ordered Mg0.25Hg0.75S0.5Te0.5 [Pm] / r²SCAN / min. Mg–1NN distance 2.428 Å / longest Mg–neighbour distance in the first coordination sphere 2.428 Å